DFT results

With r²SCAN+rVV10, we obtain for bare TiN(100) following chlorine adsorption, 11.2 × 10¹⁴ cm⁻² Cl added (0.71 nm² cell) (remark: a rebuilt layer, which a real surface needn't reach) a mean Bader charge before the modification (surface Ti bonded to 1 Cl of the added atoms) of 1.84 e, a mean Bader charge after the modification (surface Ti bonded to 1 Cl of the added atoms) of 1.99 e, a mean length of the intact back bonds to N before the modification (surface Ti bonded to 1 Cl of the added atoms) of 2.092 Å and a mean length of the intact back bonds to N after the modification (surface Ti bonded to 1 Cl of the added atoms) of 2.130 Å.

Calculations on a free-standing (111) slab of polar orthorhombic (Pca21) HfO2 with 8 cation layers (polar axis c, with 4 H2O taken up on each face per 45 Å² cell) with r²SCAN on r²SCAN+rVV10 geometries (remark: not checked against measurements; includes the effect of the field from its faces' net charge) yield an excess energy per surface area (mean of both faces, relative to the crystal and free H2O at 0 K) of -0.087 J/m² and an energy relative to the bulk monoclinic (P21/c) phase and free H2O at 0 K of 46.5 meV per cation.

With DLPNO-CCSD(T)/CBS//B3LYP-D4 plus ωB97M-V/SMD solvation, we obtain for the aqueous reaction CH3COOH + Zn(OH)(OZn(OH)(H2O)2)(H2O)2 → Zn(OH)(OC(O)(CH3))(H2O)2 + Zn(OH)2(H2O)2 (undissociated molecules at 1 mol/L in pure water, no explicit solvent) (remark: checked against only a few measurements) a Gibbs energy of reaction at 25 °C of 6.8 kJ/mol.

Calculations on a two-atom system of uncharged Al and Os in free space (lowest electronic state found, classical scattering by the repulsive part of the potential, by centre-of-mass energy) with scalar-relativistic ωB97M-V (remark: not checked against measurements) yield a momentum-transfer cross section (at 100 eV) of 3.85 Å², a momentum-transfer cross section (at 300 eV) of 2.37 Å², a momentum-transfer cross section (at 1000 eV) of 1.23 Å² and a momentum-transfer cross section (at 3000 eV) of 0.622 Å².